DFT results

Calculations on HfAl intermetallic (space group Cmcm) (0.2 at.% excess Hf) with PBEsol + dilute-defect thermodynamics (remark: the same calculation in r2SCAN missed its lab check on diffusion in compounds) yield a total effective barrier to diffusion via V_Al in the a direction at 300 °C, formation and migration included of 3.22 eV, a total effective barrier to diffusion via V_Hf in the a direction at 300 °C, formation and migration included of 5.19 eV, an apparent a-axis diffusion activation energy at 300 °C, Hf antisite–vacancy complex mechanism, formation plus migration of 2.66 eV, an effective activation energy for Al interstitial-mediated diffusion along the a axis at 300 °C (formation + migration) of 3.87 eV and an effective activation energy for Hf interstitial-mediated diffusion along the a axis at 300 °C (formation + migration) of 4.72 eV. With RPBE + dilute-defect thermodynamics, we obtain for Al8Mo3 intermetallic (space group C2/m) (0.2 at.% excess Al, cell with β = 101°) (remark: the same calculation in r2SCAN missed its lab check on diffusion in compounds) an apparent activation energy for diffusion parallel to c by the Al vacancy mechanism at 300 °C, formation and migration energies combined of 3.44 eV and an effective diffusion activation energy, interstitial Al, c direction, 300 °C, including formation and migration contributions of 4.35 eV. With RPBE + dilute-defect thermodynamics, we obtain for Al5Mo (space group R-3c) (0.2 at.% excess Mo) (remark: the same calculation in r2SCAN missed its lab check on diffusion in compounds) a Q_eff(V_Al, ⟂ c, 300 °C) = E_f + Em of 0.86 eV, a Q_eff ⊥ c (300 °C, Al antisite-vacancy pair, formation + migration) of 9.28 eV, a Q_eff ⊥ c (300 °C, Mo antisite-vacancy pair, formation + migration) of 1.92 eV and an effective activation energy for Al interstitial-mediated diffusion in the basal plane at 300 °C (formation + migration) of 4.90 eV. Calculations on ZrAl intermetallic (space group Cmcm) (0.2 at.% excess Al) with PBEsol + dilute-defect thermodynamics (remark: the same calculation in r2SCAN missed its lab check on diffusion in compounds) yield a total effective barrier to diffusion via V_Al in the a direction at 300 °C, formation and migration included of 4.69 eV, a total effective barrier to diffusion via V_Zr in the a direction at 300 °C, formation and migration included of 3.84 eV, an apparent a-axis diffusion activation energy at 300 °C, Al antisite–vacancy complex mechanism, formation plus migration of 3.68 eV, an apparent a-axis diffusion activation energy at 300 °C, Zr antisite–vacancy complex mechanism, formation plus migration of 6.34 eV, an effective activation energy for Al interstitial-mediated diffusion along the a axis at 300 °C (formation + migration) of 2.32 eV and an effective activation energy for Zr interstitial-mediated diffusion along the a axis at 300 °C (formation + migration) of 4.96 eV.